Simulation summary

## ordered PbS₀.₆Se₀.₄ [R-3m], [0001] axis strained uniaxially by -3%
r2SCAN+rVV10 results
cell volume per atom: 27.0 Å³ per atom

## Mg6NiPtPd4 [I4/mmm], +0.8% uniaxial strain along [001]
DFT (PBEsol) results
cell volume per atom: 15.2 Å³ per atom

## CuH₆IrK₂ [P-3m1], (0001) plane strained biaxially by -0.5%
vdW-DF-cx results
cell volume per atom: 13.6 Å³ per atom

## BiGa₂Rh₄SbV₄ [I-4]
PET-MAD-S 1.6 (machine-learned potential) results
cell volume per atom: 17.4 Å³ per atom

## Ca₃MgN₄Rh₄ [I-42m]
MS-B86bl results
cell volume per atom: 15.7 Å³ per atom

## SrNi2Si2 [I4/mmm], -3.6% biaxial strain in the (001) plane
HSE06 hybrid DFT results
cell volume per atom: 16.4 Å³ per atom

## Ir₂NbRh [P4/mmm]
DFT (PBEsol) results
cell volume per atom: 14.5 Å³ per atom

## Al₂Sc₃Zn [P4/mmm]
r2SCAN meta-GGA results
cell volume per atom: 19.0 Å³ per atom

## A15 Cr₃Ge, (111) plane strained biaxially by -3%
CHGNet 0.3.0 (machine-learned potential) results
cell volume per atom: 11.9 Å³ per atom

## SrMgAg2In2 [C2/m]
SOGGA results
cell volume per atom: 23.9 Å³ per atom

## BiLaO₂S [P2₁/m]
DFT-LDA results
cell volume per atom: 19.2 Å³ per atom

## Al₄MgSr [P6/mmm]
r2SCAN meta-GGA results
cell volume per atom: 22.4 Å³ per atom